Simulation summary

| crystal | space group | system | functional | mean density of states in a window of roughly ±0.4 eV centred on EF [states/eV per atom] |
|---|---|---|---|---|
| RuCo3Si8 | R-3m | 7.5 GPa | r2SCAN | 0.304 |